Within DD-PBE0 on HSE06 geometries, P replacing N neighboring a Be interstitial in wurtzite gallium mononitride (P63mc) (charge +1, spin 1/2, about Cs symmetry, nucleus: Ga with 3 N at 1.92 Å and 1 P at 2.24 Å, 4.3 Å from the atom with the most spin) (remark: this charge is never the stable one) is found to have a ⁶⁹Ga quadrupole coupling constant of 24.5 MHz and an atomic spin population (Voronoi partitioning) of 0.025 electrons.

Within r²SCAN on HSE06 geometries, Cd replacing Ga in β-gallium sesquioxide (C2/m) (charge +1, spin 1, on the Ga site with 6 O at a mean 2.00 Å, about Cs symmetry, nucleus: Ga with 4 O at 1.82 to 1.88 Å, 1.88 Å from the atom with the most spin, mean of 2 alike) is found to have a ⁶⁹Ga quadrupole coupling constant of 15.5 MHz and an atomic spin population (Voronoi partitioning) of -0.003 electrons.